{"compound": "antipolar orthorhombic Pbca Hf0.5Zr0.5O2 with a gallium cation fraction of 6.25% and a compensating oxygen-vacancy concentration of 1.56% of O sites", "system": "film constrained in plane to the (111) net of the polar phase, biaxially strained by 0%, own lowest-energy orientation, alloy modeled by one Hf15Zr15Ga2O63 SQS", "method": "DFT-PBEsol", "remark": "not checked against measurements", "energy relative to the polar Pca21 film [meV per formula unit]": -2.9}
{"compound": "Be + Pb system (two neutral atoms in free space)", "system": "lowest state found, referenced to the free atoms", "method": "scalar-relativistic LDA", "remark": "not checked against measurements", "interaction energy (0.45 Å apart) [eV]": 753.9, "interaction energy (0.5 Å apart) [eV]": 561.6, "interaction energy (0.6 Å apart) [eV]": 331.3, "interaction energy (0.7 Å apart) [eV]": 200.5}
{"compound": "Ru(0001) (clean surface)", "system": "ordered monolayer of the carboxylic acid C13H26O2 (R-COOH → RCOO* + ½ H2, R = dodecyl), 3.97 molecules/nm², 1 per cell", "method": "optB88-vdW on rev-vdW-DF2 geometries", "remark": "not checked against measurements", "reaction energy per molecule (from the uncoated surface and the gas, negative if favourable) [eV]": -2.72}
{"compound": "amorphous ternary oxide containing indium and gallium in a mole ratio of 3 to 1", "system": "In atom (bonded to 6 O; to 5 O without the defect; 2.54 Å from the defect) at interstitial H (charge -1; as a hydroxyl; nearest metals In at 2.5 Å, In at 2.7 Å, In at 2.7 Å, In at 2.7 Å and In at 2.8 Å)", "method": "LAK on r2SCAN geometries", "remark": "such values missed their lab check, which had only other elements; a learned potential made the glass; it may ionize in a larger cell; metals trap two of the electrons, and in HSE06 such forms are almost never as stable as charge +1", "quadrupole coupling C_Q of ¹¹⁵In [MHz]": -178}
{"compound": "Be + Mn system (two neutral atoms in free space)", "system": "lowest state found, referenced to the free atoms", "method": "scalar-relativistic MP2", "remark": "not checked against measurements", "interaction energy (0.8 Å apart) [eV]": 47.83, "interaction energy (0.9 Å apart) [eV]": 28.83, "interaction energy (1 Å apart) [eV]": 18.17, "interaction energy (1.1 Å apart) [eV]": 12.36, "interaction energy (1.2 Å apart) [eV]": 9.227, "interaction energy (1.5 Å apart) [eV]": 4.691}
{"compound": "diamond cubic silicon", "space_group": "Fd-3m, #227", "system": "Sc on a lattice site (Sc_Si), 1E20 defects/cm3 of charge +1, Sc relaxes away from the ideal site, phonon scattering by carriers not included", "method": "HSE06 (partly with r2SCAN force constants) + T-matrix and Boltzmann transport", "remark": "the same calculation in r2SCAN missed its lab check on dopants that give free carriers; rough, as its electronic state depends on the k-points; rough, as it relaxed to another structure than r2SCAN's; that move may be an artifact of one k-point; rough, as its distortion may be an artifact of one k-point", "mean phonon-defect scattering rate (1 THz) [ns⁻¹]": 0.94, "mean phonon-defect scattering rate (1.5 THz) [ns⁻¹]": 7.9, "mean phonon-defect scattering rate (2 THz) [ns⁻¹]": 230, "mean phonon-defect scattering rate (3 THz) [ns⁻¹]": 180, "mean phonon-defect scattering rate (4 THz) [ns⁻¹]": 230, "mean phonon-defect scattering rate (6 THz) [ns⁻¹]": 170}
{"compound": "a-HfO2 slab with 6.7 surface OH per nm²", "system": "reaction O-H* + Hf(MeCp)2Me(OMe) → O-Hf(MeCp)2Me* + MeOH (Hf(MeCp)2Me(OMe) = methoxo(methyl)bis(methylcyclopentadienyl)hafnium) at a full inhibitor layer of butylphosphonic acid (bound by BuPO3H2 + OH* → PC4H10O3* + H2O; 3.3 per nm²), less one molecule per cell,, surface cell area 1.19 nm², p = 10 Pa", "method": "transition-state theory on optB88-vdW//r2SCAN+rVV10", "remark": "not checked against measurements; a product has no bond to the surface, and might desorb; from a constrained structure, not a true saddle; one patch of a glass that a learned potential made; with estimated vibrations", "log10 of the net rate per site in s⁻¹, ignoring competing reactions (150 °C)": -0.9, "log10 of the net rate per site in s⁻¹, ignoring competing reactions (250 °C)": 0.2, "log10 of the net rate per site in s⁻¹, ignoring competing reactions (350 °C)": -0.5}
{"compound": "gas-phase dissociation dmp⁺ (rearranged) → (CH3)2NCH2CH2⁺ (rearranged) + CH2", "system": "parent molecule: 3-dimethylaminopropyl radical", "method": "ωB97M-V//ωB97X-D3(BJ)", "remark": "not checked against measurements", "dissociation energy at 0 K [eV]": 3.94}
{"compound": "solid C3H6Cl6Si3 (SMILES Cl[Si]1(Cl)C[Si](Cl)(Cl)C[Si](Cl)(Cl)C1)", "system": "molecular crystal, space group P-1, Z = 2 in the primitive cell", "method": "r2SCAN+rVV10//rev-vdW-DF2", "remark": "the same calculation in rev-vdW-DF2 missed its lab check on differences between like compounds", "static sublimation energy (no vibrations) [kJ/mol]": 102.3, "sublimation enthalpy at 298 K [kJ/mol]": 97.9}
{"compound": "low-density a-InGaZnO4 (ρ = 5.53 g/cm³)", "system": "O atom (bonded to 2 In and 2 Zn; 2.68 Å from the defect) at an O vacancy holding one H (charge +1; as H on metal; the missing O was bonded to 3 In and 1 Ga; nearest metals Ga at 1.9 Å, In at 2.3 Å, In at 2.4 Å, In at 2.5 Å and In at 3.0 Å)", "method": "LAK on r2SCAN geometries", "remark": "such values missed their lab check; a learned potential made the glass", "quadrupole coupling C_Q of ¹⁷O [MHz]": -1.60}
{"compound": "disordered RuO2 layer on Ru(0001), with 3.8 OH per nm² (a model of ruthenium's native oxide)", "system": "tricarbonyl(trimethylenemethane)ruthenium adsorbed on a full inhibitor layer of acetic acid (bound by AcOH + OH* → C2H3O2* + H2O; 3.8 per nm²), 1.57 nm² cell, gas at 10 Pa", "method": "transition-state theory on rev-vdW-DF2//r2SCAN+rVV10", "remark": "not checked against measurements; its electronic state is in doubt; one patch of a glass that a learned potential made; with estimated vibrations", "log10 of the equilibrium fractional coverage by the intact molecule, ignoring reactions (250 °C)": -7.4}
{"compound": "layered hexagonal (held flat) GaN with Sc on 25% of the cation sites", "system": "clamped to the wurtzite phase's (0001) plane at -3% biaxial strain, one quasi-random Ga36Sc12N48 cell", "method": "HSE06 on r2SCAN+rVV10 geometries", "remark": "this method missed its lab check", "computed band gap (counting any defect levels) [eV]": 3.08}
{"compound": "a-TiO2 slab with 4.1 surface OH per nm²", "system": "reaction [C6H6N]* + MoCl5 → Cl* + [C6H6N]MoCl4 at a full inhibitor layer of aniline (bound by aniline + OH* → C6H6N* + H2O; 2.7 per nm²), less one molecule per cell,, cell footprint 1.46 nm²", "method": "r2SCAN+rVV10", "remark": "not checked against measurements; in the adsorbed product the ligand only bridges to the surface; one patch of a glass that a learned potential made", "reaction energy (from the separated reactants to the adsorbed products) [eV]": -1.77}
{"compound": "O vacancy in the vicinity of the a-InGa3Zn2O8/a-Al2O3 interface", "system": "1.2 Å from interface 1 on the amorphous Al2O3 side", "method": "HISS", "remark": "one site in one model; shallow levels aren't counted; a nearby site is lower; a lower state of another sort isn't counted; includes a wider rearrangement of the stack; a lower structure may be missing", "stable charge with the Fermi level at the VBM of amorphous InGa3Zn2O8 [e]": 2, "stable charge with the Fermi level at the CBM of amorphous InGa3Zn2O8 [e]": 0.00}
{"compound": "α-quartz GeO2", "space_group": "P3121", "system": "Sn on Ge's site", "method": "DD-RSH-CAM", "remark": "the carriers may be the host's own; a charge may not be stable; the host's gap may be too wide", "transition level above valence band (+2/+1) [eV]": 0.93, "transition level below conduction band (+2/+1) [eV]": 7.74}
{"compound": "copper dialuminide", "space_group": "I4/mcm, #140", "system": "C-H pair (interstitial C and interstitial H), θ-phase supercell with 96 lattice sites", "method": "RPBE on rescaled r2SCAN geometries", "remark": "not checked against measurements", "binding energy (of the most stable configuration found, positive if they attract) [eV]": 0.076}
{"compound": "InAl7N8", "space_group": "Cm, #8", "system": "Ni interstitial (Ni_i), ordered alloy", "method": "r2SCAN with HSE06 band edges", "remark": "a lower state may be missing", "highest stable charge [e]": 2, "lowest stable charge [e]": 0.00}
{"compound": "hydroxylated β-Ga2O3(010), with 5.8 terminal OH and 5.8 bridging OH per nm²", "system": "reaction O-H* + SnMe4 → O-SnMe3* + CH4 (first ligand exchange), 1.37 nm² cell", "method": "transition-state theory on r2SCAN+rVV10", "remark": "this method missed its lab check on barriers", "log10 of the rate constant of crossing the barrier in s⁻¹ (from the adsorbed state, 100 °C)": -4.5, "log10 of the rate constant of crossing the barrier in s⁻¹ (from the adsorbed state, 200 °C)": -0.9, "log10 of the rate constant of crossing the barrier in s⁻¹ (from the adsorbed state, 300 °C)": 1.4, "log10 of the rate constant of crossing the barrier in s⁻¹ (from the adsorbed state, 400 °C)": 3.1}
{"compound": "Al(CH3CH(CH2)CH3)2(CH3CH(CH3)O) adsorbed on Al-terminated γ-TiAl(110)", "method": "detailed balance with unit sticking on optB88-vdW//rev-vdW-DF2", "remark": "the same calculation in rev-vdW-DF2 missed its lab check on binding energies; some starts fell apart, so it may be short-lived", "log10 of the desorption rate constant in s⁻¹ (200 °C)": -2.5, "log10 of the desorption rate constant in s⁻¹ (300 °C)": 1.4, "log10 of the desorption rate constant in s⁻¹ (400 °C)": 4.0}
{"compound": "SiO2/4H-SiC (polar faces)", "system": "O atom (bonded to 1 H at 1.03 Å and 2 Si at 1.74 to 1.82 Å; 2.8 Å from the defect's centre; 1.0 Å into the amorphous SiO2 from the interface at the Si face (0001) of 4H-SiC) at interstitial H (charge +1; 3.8 Å into the amorphous SiO2 from the interface at the Si face (0001) of 4H-SiC) in a stack", "method": "r2SCAN ΔSCF on HSE06 geometries", "remark": "atoms' shifts narrowly missed their lab check; one small model of the interface; a bond of the stack has broken", "core-level O 1s binding-energy shift (relative to the mean line inside the amorphous SiO2 without the defect) [eV]": 2.11}
{"compound": "an isolated pair of neutral Br atoms", "system": "lowest electronic state found, relative to the separate atoms", "method": "scalar-relativistic r2SCAN", "remark": "not checked against measurements", "interaction energy (0.7 Å apart) [eV]": 615.0, "interaction energy (0.8 Å apart) [eV]": 368.9, "interaction energy (0.9 Å apart) [eV]": 234.4, "interaction energy (1 Å apart) [eV]": 153.8, "interaction energy (1.1 Å apart) [eV]": 101.9, "interaction energy (1.2 Å apart) [eV]": 67.04}
{"compound": "carbon", "space_group": "Fd-3m, #227", "system": "Te on a lattice site (Te_C), off-site Te, q = -1, total spin moment 1 μB", "method": "HSE06 (partly with r2SCAN force constants) + T-matrix", "remark": "not checked against measurements; leaves out scattering by the defect's spin or reorientation; from a small supercell, whose images affect the defect strongly", "resonant phonon-scattering frequency [THz]": 5.4}
{"compound": "F on O's site in amorphous In-Ga-Zn oxide (In:Ga:Zn = 1:3:6)", "system": "at an O site originally bonded to Ga at 1.85 Å, Zn at 1.96 Å, Zn at 2.05 Å, In at 2.63 Å", "method": "DFT-HSE06", "remark": "a learned potential made the glass; not checked against measurements; one site in one model", "reaction energy of filling the O vacancy (negative if favourable) (from ½F2, charge 0 when empty and +1 when filled, Fermi level at the conduction band minimum) [eV]": -4.14, "reaction energy of filling the O vacancy (negative if favourable) (from ½F2, charge +2 when empty and +1 when filled, Fermi level at the conduction band minimum) [eV]": -4.13}
{"compound": "amorphous indium gallium zinc oxide with an atomic ratio of In:Ga:Zn = 3:1:2", "system": "O atom (bonded to 2 In, 1 Ga and 1 Zn at 1.93 to 2.20 Å), quenched, defect-free, sample ID 7", "method": "DFT-r2SCAN", "remark": "such values missed their lab check; a learned potential made the glass", "quadrupole coupling C_Q of ¹⁷O [MHz]": 1.05, "field-gradient asymmetry η": 0.87}